Task: estimate the r2SCAN+rVV10 result for the etch step (*N)2(*NH)SiH + HF(g) + H2O(g) → (*N)2SiHF···*NH2 + H2O(g) (HF adding across the Si-N back bond (to *NH), with H2O as the proton's relay) on (0001) surface of β-Si3N4 terminated by NH2 (6.0 nm⁻²) and NH (6.0 nm⁻²) (supercell cross-section 1.50 nm²).
Answer: slab HOMO energy vs. vacuum before the reaction step -4.33 eV, slab conduction band minimum (CBM) including surface states, relative to vacuum, before reaction -0.54 eV and dipole change Δμ per cell along the outward surface normal (TS minus starting surface) -0.71 e Å

Task: estimate the r2SCAN+rVV10 result for the etch step (*O)2ZrF2 + HF(g) + H2O(g) → (*O)ZrF3···*OH + H2O(g) (HF adding across the Zr-O back bond, with H2O as the proton's relay; once the site has reacted with 1 HF; Zr in place of the reacting Si atom; the site also has a dative bond to *OH) on α-cristobalite SiO2(101) with 4.9 single silanols per nm² (1.63 nm² cell).
Answer: E_HOMO − E_vac of the slab (after the step, any gaseous product desorbed) -8.45 eV, lowest unoccupied energy level of the slab relative to vacuum after the reaction step and removal of any gaseous product -2.15 eV and change in outward dipole moment per cell after the reaction step and removal of any gaseous product, relative to the surface before the step -0.08 e Å

Task: estimate the r2SCAN+rVV10 result for the etch step (*Si)2(*SiF)Si• + CH2F2(g) → (*Si)2(*SiF)SiF + CH2F(g) (the dangling bond taking F from CH2F2) on fluorine-passivated Si(100)-2×1 surface with one fluorine atom on each dimer atom (supercell cross-section 1.18 nm²) (remark: its k-points omit Γ, so the gap may be too wide).
Answer: slab HOMO energy vs. vacuum before the reaction step -6.46 eV, slab conduction band minimum (CBM) including surface states, relative to vacuum, before reaction -5.38 eV and E_HOMO − E_vac of the slab (after the step, any gaseous product desorbed) -6.77 eV